Simulation summary

* Ga2Fe5B2(001) (#64), outermost layer 2 Fe, subsurface B: r2SCAN local magnetic moment of the topmost Fe atoms 2.47 μB
* Fe2Zr2Hf3(20-1) (#12), outermost layer a half-occupied layer of Zr, subsurface Hf: r2SCAN local magnetic moment of the topmost Fe atoms 0.85 μB